First-principles data

Calculations on AlBNAs [R3m] (-2% biaxial strain in the (0001) plane) with PBEsol yield an elastic constant C44 of 63.19 GPa, an E_strain of 12.87 meV per atom, an average of the two in-plane principal stresses (tension taken as positive) of -8.362 GPa, a Poisson's ratio (Voigt–Reuss–Hill average) of 0.264, a longitudinal wave speed c_L in a polycrystal of 8.297 km/s and a polycrystalline shear wave velocity of 4.698 km/s.

Calculations on NaScS2 [R-3m] with PET-OMAD-S (machine-learned potential) yield an elastic constant C44 of 31.01 GPa, a Poisson's ratio (Voigt–Reuss–Hill average) of 0.230, a longitudinal wave speed c_L in a polycrystal of 5.990 km/s, a polycrystalline shear wave velocity of 3.546 km/s and a Debye temperature from elastic constants of 433.3 K.

Calculations on Pd2Zr [I4/mmm] with PET-OMAD-S (machine-learned potential) yield an elastic constant C44 of 54.07 GPa and a Poisson's ratio (Voigt–Reuss–Hill average) of 0.375.

Calculations on Al5AgTa2 [P4/mmm] with PET-OMAD-S (machine-learned potential) yield an elastic constant C44 of 78.25 GPa, a Poisson's ratio (Voigt–Reuss–Hill average) of 0.270, a longitudinal wave speed c_L in a polycrystal of 5.443 km/s, a polycrystalline shear wave velocity of 3.056 km/s and a Debye temperature from elastic constants of 401.4 K.